1. Ga5N8Sc3 (P3m1, #156): GGA-PBEsol static dielectric constant κ 12.0
2. Ga3O7V (R3m, #160), ε_biax = -1% in the (11-20) plane: GGA-PBEsol static dielectric constant κ 10.6